Computed values

crystal & space group & case & functional & remark & result \\
\hline
diffusion of the Al vacancy along the Σ5 (310)[001] symmetric tilt grain boundary in CsCl-type NiAl & - & - & r2SCAN meta-GGA & not checked against measurements & migration barrier (along [001]) 1.16 eV; migration barrier (along [1-30]) 2.80 eV; migration barrier in the easiest direction minus the bulk's -0.83 eV; migration barrier in the easiest direction minus the bulk's, plus the segregation energy -1.65 eV \\
near-interface V_O, SiO$_{2}$ on Si-strained Si$_{0.75}$Ge$_{0.25}$(001) & - & 2.0 Å into the amorphous SiO2 from interface 1, total charge 0, reaction: Si-Si + H2 → Si-H + H-Si & HISS & one path at one site in one model; may include a change elsewhere in the stack; not checked against measurements & reverse barrier 2.78 eV \\
adatom of H on free-standing monolayer MoS2 (2H) under 4% biaxial tension & - & - & r²SCAN+rVV10+SOC & a shallow level, mostly set by the cell's size; depends on the cell's size; such values missed their lab check & transition level above valence band (+1/0) 0.46 eV; transition level below conduction band (+1/0) 0.42 eV; transition level relative to the vacuum level (+1/0) -5.44 eV \\
zinc- and titanium-codoped wurtzite AlN, with 8.33% and 8.33% of cation sites occupied, respectively & - & (0001) layer biaxially strained by -2%, one Al$_{40}$Zn$_{4}$Ti$_{4}$N$_{48}$ quasirandom cell, no configurational averaging & r²SCAN+rVV10 & - & mean Bader charge of Al 2.50 e; mean Bader charge of Zn 1.10 e; mean Bader charge of Ti 2.04 e; mean Bader charge of N -2.35 e \\
amorphous HfO$_{2}$ surface with an F coverage of 6.7 nm⁻² & - & reaction HfI3* + F* + HI(g) → HfI4* + HF(g) at a top Hf atom (originally bonded to 5 F and 1 O), 1.19 nm² surface cell & HSE06-D3(BJ)//r²SCAN+rVV10 & not checked against measurements; a state may be metastable; one patch of a glass that a learned potential made; the surface is metastable, as it has a lower form & reaction energy of the ligand's uptake -0.08 eV \\
beryllium- and silicon-codoped wurtzite GaN, with 16.7% and 16.7% of cation sites occupied, respectively & - & no applied stress, one SQS realization with cell contents Ga$_{32}$Be$_{8}$Si$_{8}$N$_{48}$ & r²SCAN+rVV10 & - & mean Born effective charge of N (perpendicular to c) -2.58 e; mean Born effective charge of N (along c) -2.70 e \\
CdSe & P6$_{3}$mc & substitutional Be solute on the Cd site at the (0001) deformation fault (I2), charge state 0, relative to its bulk site & r²SCAN (VASP) & not checked against measurements & site energy (0.4 Å from the fault's middle towards the cation face, in cubic stacking) -0.009 eV; site energy (3.1 Å from the fault's middle towards the anion face, in cubic stacking) -0.019 eV; site energy (4.0 Å from the fault's middle towards the cation face, in hexagonal stacking) 0.007 eV; site energy (11.1 Å from the fault's middle towards the cation face, in hexagonal stacking) 0.000 eV \\
Ru (0001), bare & - & (1-ethyl-1,4-cyclohexadiene)(ethylbenzene)ruthenium adsorbed on a full inhibitor layer of (dimethylamino)trimethylsilane (bound by SiMe3(NMe2) → SiC5H14N* + ½ H2; 1.9 per nm²), 1.57 nm² supercell & rev-vdW-DF2//r²SCAN+rVV10 & not checked against measurements & molecular adsorption energy (negative if bound) -0.19 eV \\
tetragonal TiSrO$_{3}$ & I4/mcm & $\mathrm{Al_{Ti}}$, charge +1, spin 1, about C1 symmetry, nucleus: Al with 6 O at 1.87 to 1.94 Å, part of the defect, 1.94 Å from the atom with the most spin & DD-PBE0 on HSE06 geometries & some of the distortion may be the host's own & quadrupole coupling eQVzz/h of ²⁷Al -2.46 MHz; net spin on the atom (in its Voronoi cell) -0.017 electrons \\
CoSi2 & Fm-3m & free-standing 0.87 nm diameter [110] nanowire, 18 atoms per repeat, as Co6Si12, 300 K, current along the wire & PBEsol on rescaled r²SCAN geometries & not checked against measurements & ballistic conductance 5.07 G₀; ballistic conductance per cross-sectional area 0.657 ×10¹⁵ S/m²; ratio to the bulk's ballistic conductance per area 0.817; ratio to the bulk's conductivity (at the same constant relaxation time) 0.510 \\
dissociation of an isolated InFBr$_{2}$ molecule into InBr$_{2}$ and F⁻ upon capture of a free electron & - & - & PBE0-D3(BJ)//ωB97X-D3(BJ) & not checked against measurements & thermochemical threshold energy at 0 K 1.06 eV \\
O_i in a-In-Zn-O (In:Zn = 2:1) & - & site that at defect charge 0 hosts a peroxo group, with two O–In bonds of 2.17 and 2.18 Å from one O and two of 2.14 and 2.26 Å from the other & HSE06 (relaxed in HSE06) & a learned potential made the glass; not checked against measurements, and a related check on crystals missed; one site in one model & transition level below conduction band (-1/-2) 0.98 eV; transition level above valence band (-1/-2) 1.08 eV \\
VSi2 & P6222 & jump of one host Si atom into a neighboring Si vacancy, 2.65 Å jump with fractional vector 0.33, -0.35, 0 & LAK + a wind-force scattering model & the same calculation in r2SCAN missed its lab check; the calculated sign isn't robust; its sign is often wrong in transition metals & electron-wind coefficient K, the wind's effective charge times the resistivity (negative if pushed along the electron flow) (current along the jump) -9 μΩ cm \\
one W atom on free-standing graphene with a 21.8° tilt boundary of pentagons and heptagons & - & - & rev-vdW-DF2 on r²SCAN+rVV10 geometries & the same calculation in r2SCAN+rVV10 missed its lab check & binding energy (at its deepest site, against the free atom, positive if bound) 1.40 eV; energy relative to the free atom (at the transition state for passing through) 1.03 eV; energy relative to an adatom on the pristine sheet (at its deepest site) -0.72 eV; energy relative to an adatom on the pristine sheet (at the transition state for passing through) 1.71 eV \\
gaseous OsF6 & - & name: osmium hexafluoride & ωB97M-V//ωB97X-D3(BJ) & the singlet is spin-contaminated, so the true gap is probably about twice this & electronic energy of the singlet relative to the triplet 0.31 eV \\
a-InGaZnO (In:Ga:Zn = 1:1:4) & - & O atom (neighbours Ga at 1.90 Å (which has 4 O), Zn at 1.94 Å (4 O), Zn at 1.98 Å (3 O), Zn at 2.06 Å (4 O); 3.45 Å from the defect) at an O vacancy (charge 0; the missing O was bonded to 4 Zn; nearest metals Zn at 1.5 Å, Zn at 1.8 Å, Zn at 1.9 Å, Zn at 2.8 Å and Zn at 3.3 Å) & HSE06 ΔSCF on r²SCAN geometries & not checked against measurements; a learned potential made the glass & core-level O 1s binding-energy shift (relative to its element's mean in the defect-free film) 0.27 eV \\